At the r²SCAN-L level, Zn3NiY2 (space group Pmm2, orthorhombic) (remark: doubtful: it includes the strain energy of another functional's geometry) shows a ΔE_f of -0.41 eV per atom.

According to HSE06+D3(BJ), MnAt2 (space group C2/m, monoclinic) has a harmonic mean of the directional hole effective masses of 0.574 mₑ and a maximum local spin moment of 4.704 Bohr magnetons.

At the r2SCAN level, α-quartz SiO2 (space group P3221) shows a crystal density of 2.637 g/cm3, an average nearest-neighbor distance of 1.612 Å, a unit cell dimension a of 4.920 Å, a lattice constant c of 5.415 Å and a shortest Si nearest-neighbor distance of 1.612 Å. Measurements on it find a density of 2.65 g/cm³ (β-quartz (low-temperature form, trigonal), 293 K) and a = 4.913 Å (low quartz (α-quartz)).

According to r²SCAN+SOC, BaNb5O8 (space group P4/m) (-0.75% biaxial strain in the (001) plane) has a N(E) within ~0.4 eV of E_F of 0.163 states/eV per atom.

According to r2SCAN, CuPtSrGe2 (space group I-4m2, tetragonal) has a ΔE_f of -0.61 eV per atom.

At the r2SCAN level, K2CaPbBr6 (space group Fm-3m) shows a harmonic mean of the directional hole effective masses of 1.120 mₑ.

According to LDA, tantalum disilicide (space group C2/m, monoclinic) (-2% axial strain in the [001] direction) has a N(E) within ~0.2 eV of E_F of 0.569 states/eV per atom.

At the HISS level, C2H6N10S2 (space group P-1, triclinic) shows a theoretical band-gap energy of 3.74 eV.

According to LDA, CdKRbO2 (space group I4mm, tetragonal) ((001) plane strained biaxially by +3%, remaining dimensions unchanged) has a harmonic mean of the directional hole effective masses of 2.342 mₑ.

At the r2SCAN level, Al2TaC2 (space group C2/m) (C2/m order) shows a crystal density of 7.338 g/cm3, an average nearest-neighbor distance of 2.097 Å, a unit cell dimension a of 5.314 Å, a b lattice parameter of 8.894 Å, a lattice constant c of 5.231 Å and a β (conventional cell) of 108.6 °.

At the MS0 level, Zr4CoN5 (space group I4/m, tetragonal) (remark: not the ground state) shows a N(E) within ~0.2 eV of E_F of 0.222 states/eV per atom, a degree of spin polarisation around E_F of 6.39 % and a maximum local spin moment of 2.042 Bohr magnetons.

At the MACE-MPA-0 (machine-learned potential) level, Ru12FeMn3 (space group Im-3m, cubic) shows a polycrystalline longitudinal elastic wave velocity v_l of 6.426 km/s, a transverse acoustic velocity v_T in polycrystalline form of 3.693 km/s and an elastic Debye temperature θ_D of 513.2 K.

At the MACE-MPA-0 (machine-learned potential) level, Al3PtTi2 (space group R-3m, rhombohedral) shows a lowest zone-center optical phonon frequency (negative if imaginary) of 71.97 cm-1.

According to r2SCAN, La4Cu4O4SSe3 (space group P4mm) (+1.6% uniaxial strain along [110]) has an atomic volume of 17.9 Å^3/atom.

At the HSE06 level, BiTaGa2O8 (space group Cmmm, orthorhombic) (at 6 GPa) shows a theoretical lowest direct bandgap of 1.909 eV.

At the WC level, YMg2SbO6 (space group R3, rhombohedral) shows an average electron effective mass of 0.42 mₑ.